DFT results

We ran DFT-LDA on MgCd2C3N6 in C2/m and found that its reciprocal of the direction-averaged inverse hole effective mass is 0.823 m_0 and its mixing enthalpy with respect to R-3m MgCN2 and R-3m CdCN2 is 1.927 meV atom⁻¹.
We ran vdW-DF-cx on BaSiF6 in Fm-3m and found that its B_0 is 50 GPa.
When CoNiAl2 in Cm (at the lattice parameters of PtNiAl2) is calculated with HSE06 hybrid DFT, the magnetic moment is 0.4 μB/atom.
We ran HSE06+BSE on SiGeO4 in P1 ((100) plane strained biaxially by +0.5%) and found that its lowest direct exciton binding energy is 1.192 eV, its lowest optically allowed excitonic transition energy is 5.391 eV and its refractive index at λ = 589 nm from the Bethe–Salpeter equation is 1.703.
We ran DFT (PBEsol) on BaGa2O4 in P21 and found that its B_0 is 75 GPa.
When Li2AgPO4 in I-42m is calculated with r2SCAN meta-GGA, the volume is 11 Å³ per atom.
When AgMgRhH6 in F-43m is calculated with r2SCAN meta-GGA, the heat of formation is -0.2 eV atom⁻¹.
We ran r2SCAN meta-GGA on InAl3Bi4 in Cm (remark: without LO-TO splitting) and found that its highest phonon wavenumber at q = 0 (without LO–TO splitting) is 291 cm-1.